- TiN(111), with a full layer of O in the places of the next N, and H on one O in three, carrying the product of O-H* + MoO2Cl2 → O-MoO2Cl* + HCl, reaction MoO2Cl* + H2 → MoHO2* + HCl, 0.93 nm² of surface per supercell: RPBE//r2SCAN+rVV10 (remark: not checked against measurements; a structure isn't fully relaxed) ΔE_TS (vs. separated reactants) 1.88 eV, reaction energy to the adsorbed products, relative to the separated reactants 1.12 eV, product desorption energy 0.06 eV
- a-Al2O3 (7.2 OH/nm²), reaction O-H* + WCl5 → O-WCl4* + HCl, 1.11 nm² of surface per supercell: r2SCAN+rVV10 (remark: one patch of a glass that a learned potential made; the slab has a lower form) H–Cl separation at the saddle point for the bond that forms 1.49 Å, W–O separation at the saddle point for the bond that forms 1.86 Å, d_TS(O–H) of the bond cleaved in the reaction 1.29 Å, d_TS(W–Cl) of the bond cleaved in the reaction 2.69 Å, lower limit of the transition-state imaginary frequency 859 cm-1
- clean Ge(001)-2×1 terminated by a monolayer of Si, reaction SiH2Cl2(g) → SiHCl2* + H* (dissociative adsorption) at the two atoms of one dimer (bare Si and bare Si), slab model with a 2.56 nm² lateral cell: HSE06-D3(BJ)//r2SCAN+rVV10 (remark: r2SCAN+rVV10 missed its lab check on barriers) activation barrier relative to the adsorbed state 0.24 eV, relative energy of the transition state (zero = separated reactants) -0.38 eV, activation energy of the reverse reaction 2.11 eV, overall barrier height, largest energy difference between any state and a later, higher one 0.24 eV
- monoclinic (P21/c) ZrO2 with La on 12.5% of the cation sites, Si on 6.25% of the cation sites and compensating vacancies on 3.12% of the O sites, stress-free, one quasi-random Zr26La4Si2O62 cell: r2SCAN+rVV10 Born effective charge Z* of La (average) 4.28 e, Born effective charge Z* of Zr (average) 5.21 e, Born effective charge Z* of Si (average) 3.82 e, Born effective charge Z* of O (average) -2.58 e
- amorphous InGaZnO4, Ga atom (neighbours O at 1.79, 1.83, 1.83 and 1.89 Å; nearest metal Ga at 3.08 Å; 3.79 Å from the defect) at interstitial H (charge +1; as a hydroxyl; nearest metals Ga at 2.4 Å, Zn at 2.5 Å, In at 2.7 Å, Ga at 2.8 Å and In at 3.1 Å): r²SCAN (remark: not checked against measurements; a learned potential made the glass; without the cell's charged background, about 0.2 eV higher per unit of positive charge; with the core hole its sign may differ) Ga 1s BE shift (initial state only) vs. mean Ga BE of the defect-free film 0.21 eV, defect-induced initial-state shift in the Ga 1s binding energy of the same atom 0.47 eV
- β-Si3N4 [No. 176], P incorporated on the N sublattice (P_N), 3-coordinate N site, mean N–Si bond length 1.74 Å, spin-only moments 1 μB (charge -1) and 0 μB (charge -2), charge -2 in a higher-lying local minimum: HISS + one-dimensional multiphonon theory with HSE06 coupling (remark: one charge is never the lowest (negative U); such values missed their lab check badly, and real capture can be far faster) electron capture cross-section σ_n at 300 K via direct multiphonon emission, defect charge q = -1 before capture 4e-19 cm²
- amorphous In-Ga-Zn oxide (In:Ga:Zn = 4:2:3), Ga atom (neighbours O at 1.80, 1.80 and 1.86 Å; nearest metal Ga at 3.04 Å; 1.74 Å from the defect) at an O vacancy (charge +1; the missing O was bonded to 2 In and 1 Ga; nearest metals Ga at 1.7 Å, In at 2.0 Å, In at 2.1 Å, In at 3.1 Å and Ga at 3.2 Å): HSE06 on r2SCAN geometries (remark: not checked against measurements; a learned potential made the glass; this method's Ga and In couplings were 30 to 70% too small in two measured radicals; the isotropic part lacks core polarization; this form is never the stable one in HSE06) isotropic ⁶⁹Ga hyperfine interaction A_iso 564 MHz, smallest-magnitude principal component of the ⁶⁹Ga HFC tensor 531 MHz, ⁶⁹Ga hyperfine tensor eigenvalue of second-largest magnitude 532 MHz, ⁶⁹Ga hyperfine principal value (largest in magnitude) 629 MHz
- 4H-SiC [No. 186], vacant C site neighboring a vacant C site (Va_C–Va_C), charge-state-specific ground-state geometry: DD-r2SCAN (remark: its two charges lie on unlike sites or axes; not checked against measurements) charge-state transition level (0/+) referenced to the VBM 1.91 eV, ∂(ε(+1/0) − E_VBM)/∂P 5 meV/GPa, rate of change with pressure of E_C − E_T for the (+1/0) level -2 meV/GPa
- clean NiSi(010) (Pnma setting, b the shortest axis), reaction SiMe3(NMe2) → C5H14NSi* + H* (by C-H scission; SiMe3(NMe2) = (dimethylamino)trimethylsilane), in-plane cell area 1.13 nm², pressure of the gas 10 Pa: transition-state theory on r2SCAN+rVV10 (remark: this method missed its lab check on sticking probabilities; the slab has a lower form; with estimated vibrations) Arrhenius activation energy for reaction from the adsorbed state (250 °C) 0.91 eV, log10 of the frequency factor for reaction of the adsorbed molecule in s⁻¹ at 250 °C 12.3, log10 of the rate constant from the adsorbed state in s⁻¹ at 250 °C 3.6, log10(k_rev/s⁻¹) at 250 °C 7.3, log10 of the reaction probability at 250 °C -1.6
- a shorted capacitor of tetragonal (P4mm) KNbO3 (001) between SrO-ended SrRuO3(001) electrodes, 17 cation planes thick, ending in NbO2, cubic perovskite SrRuO3 strained to fit the film, abrupt single-domain model, planes counted from the interface that the polarization points away from: r2SCAN+rVV10 (remark: not checked against measurements) DOS at the Fermi level in cation layer 7 0.013 per eV per cation, DOS at the Fermi level in cation layer 8 0.00051 per eV per cation, DOS at the Fermi level in cation layer 9 0.059 per eV per cation, DOS at the Fermi level in cation layer 10 0.0017 per eV per cation, DOS at the Fermi level in cation layer 11 0.18 per eV per cation, DOS at the Fermi level in cation layer 12 0.0040 per eV per cation
- Hf0.5Zr0.5O2:Fe (Pca2₁, 6.25% cation-site substitution, 1.56% of O sites vacant for charge balance), mechanically free, single SQS configuration Hf15Zr15Fe2O63, uniform polarization flip, spacer layers turn polar and polar layers turn into spacers: r2SCAN+rVV10 (remark: not checked against measurements) E_reversed − E_initial (dopants fixed in place) 13.3 meV per formula unit, P_s along c (ΔP/2) 49.2 μC/cm2
- dissociative (e,2e) reaction of gas-phase CH3F leading to neutral CH2F and the H⁺ ion: CCSD(T)//ωB97X-D3(BJ) thermochemical threshold E_th(0 K) 17.89 eV
- gaseous MoO(OEt), name: ethoxooxomolybdenum: r2SCAN-D4//ωB97X-D3(BJ) (remark: not checked against measurements) ionization energy without geometry relaxation 7.77 eV, adiabatic ionisation energy 7.64 eV, vertical electron affinity (VEA) 0.66 eV, adiabatic EA 0.74 eV, negative-ion vertical detachment energy 0.74 eV
- cyclo[CH(SiI2)CHCHCHCH]* → cyclo[CH(SiI)CHCHCHCH]* + I* on Si-terminated C54-TiSi2(111): optB88-vdW//rev-vdW-DF2 (remark: the same calculation in rev-vdW-DF2 missed its lab check) activation barrier relative to the adsorbed reactant 0.10 eV
- loss of H⁻ from SnH2(NH2)2 on gas-phase electron attachment to leave neutral SnH(NH2)2: PBE0-D3(BJ)//ωB97X-D3(BJ) (remark: not checked against measurements) thermochemical threshold E_th(0 K) 2.31 eV
- CaTiO3 crystallized in a perovskite lattice, space group Pnma, zero stress, pseudocubic axes with a ≤ b ≤ c: LDA (remark: the same calculation in r2SCAN+rVV10 missed its lab check; the soft mode is very sensitive to the pseudopotentials) soft-mode frequency along the a axis 101 cm-1, soft phonon frequency for polarization along b 98 cm-1, soft-mode frequency along the c axis 98 cm-1, fraction of the a-axis ionic permittivity due to the soft mode 0.36, soft-mode fraction of the ionic dielectric constant along b 0.52, soft-mode dielectric strength normalised to the sum over all polar phonons (E ∥ c) 0.52
- gas-phase reaction B(tBu)3 → BH(tBu)2 + Me2C=CH2: r2SCAN-D4//PBE0-D3(BJ) (remark: not checked against measurements) reaction enthalpy change, ΔH_rxn (298 K) 28.2 kJ mol⁻¹
- gaseous MoSF2⁻, quartet, anion of: difluorosulfidomolybdenum: PBE0-D3(BJ)//ωB97X-D3(BJ) electronic energy difference E(doublet) − E(quartet) 0.35 eV
- bare Mo(110), reaction MoOF4 → MoF4* + O* at a full inhibitor layer of aniline (bound by aniline → C6H6N* + ½ H2; 2.6 per nm²), 1.54 nm² cell: optB88-vdW//r2SCAN+rVV10 (remark: not checked against measurements) reaction energy to the adsorbed products, relative to the separated reactants -1.17 eV
- the gas-phase ion-pair formation e⁻ + HfOF2 → HfOF⁺ + F⁻ + e⁻: B2GP-PLYP-D3(BJ)//ωB97X-D3(BJ) (remark: not checked against measurements) thermochemical threshold E_th(0 K) 10.71 eV
- AlCl3 adsorbed on GaN(0001), with H on three in four of the top Ga atoms, molecular adsorption, coverage 0.95 nm⁻²: ωB97M-V//r2SCAN+rVV10 (remark: not checked against measurements; partly dissociated, with a bond stretched by over 18%; the slab has an unscreened polarization field; counts from the monomer, though the vapour can be largely dimers; a bond of the surface opens) adsorption energy, defined as E(adsorbate/surface) − E(surface) − E(free adsorbate) -2.29 eV
- tetragonal P42/nmc Hf0.5Zr0.5O2 with Mg substituting 3.12% of the cation sites and charge-compensating vacancies on 1.56% of the O sites, lattice-matched to the polar phase's (001) plane under -2% biaxial strain, own minimum-energy orientation, cation disorder from a single Zr16Hf15MgO63 SQS: GGA-PBEsol (remark: the same calculation in r2SCAN+rVV10 missed its lab check) mean static relative permittivity at constant strain 53.3, static ε_zz at fixed strain (z along both the film normal and the fourfold axis) 19.7, lowest principal static κ at fixed strain 19.7, intermediate principal static κ at fixed strain 56.7, maximum principal static dielectric constant, strain-clamped 83.5
- tetragonal Y3Au2 [No. 127], at the r2SCAN equilibrium geometry: LAK + Boltzmann transport with a constant relaxation time (remark: the same calculation in r2SCAN missed its lab check on Hall coefficients for a constant mean free path) ordinary Hall coefficient for B ∥ a and ω_cτ ≪ 1 at 295 K (R_H < 0 for electrons) -5.00 ×10⁻¹⁰ m³/C, ordinary part of the weak-field Hall coefficient at 295 K for H//c (R_H < 0 if electron-like) 12.4 ×10⁻¹⁰ m³/C, orientationally averaged weak-field ordinary Hall coefficient at 295 K 0.793 ×10⁻¹⁰ m³/C
- polar orthorhombic (Pca21) Hf0.5Zr0.5O2 with Ca on 6.25% of the cation sites and W on 6.25% of the cation sites, stress-free, one quasi-random Hf14Zr14Ca2W2O64 cell: r²SCAN mean static relative permittivity at constant strain 25.4, low-frequency dielectric constant along [100], the long axis, at constant strain 21.6, static relative permittivity ε_r along the b axis at constant strain 27.9, static dielectric constant along the polar c axis at fixed strain 26.8